First-principles data

According to HISS, a C dangling bond (backed by three C, a C on a Si site of the top layer) with added O near the interface of SiO2 on the polar faces of 4H-SiC (model 4) (distance from interface 1 1.1 Å, within 4H-SiC, (0001) Si-face in contact with SiO₂) (remark: one site in one model; a lower structure may be missing; the defect moves or rebonds away from this site; its depth differs with its charge; the same calculation in HSE06 missed its lab check) has a transition level above valence band of 4H-SiC (0/-1) of 2.21 eV.